crystal, symmetry, functional, shear modulus of elasticity [GPa], Young's modulus of elasticity [GPa]
Sr2AuO3, Immm, r2SCAN meta-GGA, 45, 117